Formula & Space group & Case & Functional & Remark & Result \\
\hline
WMoRu$_{6}$ & P-6m2 & biaxially strained by +2% in the (0001) plane, cell otherwise fixed & DFT (PBE) & - & mean density of states in a window of roughly ±0.2 eV centred on E$_{F}$ 1.049 states/eV per atom \\
HfTiN & Cmmm & -1% uniaxial strain along [010] & DFT (PBEsol) & - & mean density of states in a window of roughly ±0.2 eV centred on E$_{F}$ 0.453 states/eV per atom; energy difference ΔE with respect to the unstrained lattice 1.664 meV per atom; uniaxial stress (tension positive) -3.852 GPa \\
rock-salt LaSb & Fm-3m & +1.5% biaxial strain in the (001) plane & DFT (PBEsol) & doubtful & mean density of states in a window of roughly ±0.2 eV centred on E$_{F}$ 0.167 states/eV per atom \\
HfTi2NbN4 & Pmm2 & at 1.5 GPa & r²SCAN+rVV10 & - & mean density of states in a window of roughly ±0.2 eV centred on E$_{F}$ 0.383 states/eV per atom \\
NiCu & Cmmm & P = 12 GPa & DFT (PBE) & doubtful & mean density of states in a window of roughly ±0.2 eV centred on E$_{F}$ 0.841 states/eV per atom \\
Pt$_{3}$Ni$_{3}$Sn$_{2}$ & P-4m2 & - & r2SCAN meta-GGA & doubtful & mean density of states in a window of roughly ±0.2 eV centred on E$_{F}$ 0.386 states/eV per atom \\
Zn$_{3}$PAs & Cmme & P = 8 GPa & r2SCAN meta-GGA & - & mean density of states in a window of roughly ±0.2 eV centred on E$_{F}$ 0.112 states/eV per atom \\
MnGaSe$_{2}$I & P2/m & - & DFT (PBE) & not the ground state & mean density of states in a window of roughly ±0.2 eV centred on E$_{F}$ 0.292 states/eV per atom; spin polarisation near the Fermi level 13.70 %; largest on-site spin moment 4.086 μB \\